Simulation summary

At the rev-vdW-DF2 level, rhombohedral Te2Se (space group R3m, #160) (+2.4% biaxial strain in the (0001) plane) shows a minimum optical phonon frequency ω_min at the Γ point (imaginary modes negative) of 82.77 cm^-1, a κ_l,avg (300 K) of 2.088 W/m·K, a phonon thermal conductivity κ_ph in the plane normal to c at 300 K of 2.716 W/m·K, a lattice thermal conductivity in the c direction at 300 K of 0.833 W/m·K and an average κ_L at 300 K (isotopically pure) of 2.101 W/m·K.

According to r²SCAN, Rh2O3(II)-type In2O3 (+4.5% biaxial strain in the (001) plane, other dimensions held) has a minimum optical phonon frequency ω_min at the Γ point (imaginary modes negative) of 90.08 cm^-1.

At the GGA-PBEsol level, GaBAs2 (space group P-4m2) (at 9 GPa) shows a minimum optical phonon frequency ω_min at the Γ point (imaginary modes negative) of 94.43 cm^-1 and a phonon thermal conductivity κ_ph in the plane normal to c at 300 K of 66.72 W/m·K.

According to HSE, monoclinic K2Na2SiO4 (space group C2/m, #12) has a minimum optical phonon frequency ω_min at the Γ point (imaginary modes negative) of -334.8 cm^-1.